We ran harmonic transition-state theory on RPBE//rev-vdW-DF2 on Rh–CF₃C(O)CC(CF₃)O bond cleavage in Rh(CF₃C(O)CC(CF₃)O)(CO)₂*, yielding Rh(CO)₂* and CF₃C(O)CC(CF₃)O*, on Rh(111) (remark: the saddle has no imaginary mode on a rigid slab; the barrier may be far too high, as the path may not begin at the reactant's lowest pose) and found that its log10 kf(200 °C) in s⁻¹ is 11.3, its log10 kf(300 °C) in s⁻¹ is 11.6 and its log10 kf(400 °C) in s⁻¹ is 11.8. When the reaction Ru(dmbd)(CO)3* → Ru(CO)3* + dmbd* on Ru(10-15) precovered with 11.8 H per nm² (1.69 nm² cell, dmbd: 2,3-dimethylbutadiene) is calculated with harmonic transition-state theory on rev-vdW-DF2 (remark: this method missed its lab check on clean surfaces' barriers; an adsorbed state may be short-lived; it may split as it lands; DFT didn't follow the whole path; may be too fast, as any rise to the separated fragments isn't counted), the log10 kf(200 °C) in s⁻¹ is 4.4, the log10 kf(300 °C) in s⁻¹ is 5.6 and the log10 kf(400 °C) in s⁻¹ is 6.5. We ran harmonic transition-state theory on rev-vdW-DF2 on the decomposition of adsorbed SiH₂I₂ to adsorbed SiHI₂ and adsorbed H on silicon-terminated C54 TiSi₂(111) with 10.3 preadsorbed chlorine atoms per square nanometer (in-plane cell area 1.36 nm²) (remark: this method missed its lab check on clean surfaces' barriers; the surface itself rearranges; the layer rearranges into a lower form than its reference; the layer has a lower arrangement that the search missed; counts from the reactant's rearranged layer; may include a further rebuilding of the surface; the barrier may be too low, as DFT didn't follow the whole path) and found that its log10 kf(200 °C) in s⁻¹ is -2.7, its log10 kf(300 °C) in s⁻¹ is 0.1 and its log10 kf(400 °C) in s⁻¹ is 2.0. When the elementary step CH₃CC* → CH₂CC* + H* at the Hf/N-terminated (100) surface of HfN is calculated with harmonic transition-state theory on r2SCAN+rVV10//rev-vdW-DF2 (remark: the same calculation in rev-vdW-DF2 missed its lab check on barriers), the log10 kf(200 °C) in s⁻¹ is 2.7, the log10 kf(300 °C) in s⁻¹ is 4.4, the log10 kf(400 °C) in s⁻¹ is 5.5 and the log10 of the reverse rate coefficient in s⁻¹ per surface site at 300 °C, for unit coverages of the reacting species is 0.5.